Computed values

With GGA-PBEsol, we obtain for NaBiZr2O6 [No. 146] a calculated smallest direct gap of 3.253 eV.